| Crystal | Space group | Case | Method | Result |
|---|---|---|---|---|
| TiW2(100) slab | I4/mmm, no. 139 | thickness t = 11.0 Å | HSE12s | density of states within about 0.2 eV of the Fermi energy 0.696 states/eV per atom |
| ScIn6GaN8 | Pm, no. 6 | neutral Ga-on-In antisite (site 5 of 6), 32-atom supercell | HSE06 | mean outward NN displacement Δr around the defect -0.141 angstrom; greatest distance moved by any host atom 0.153 angstrom |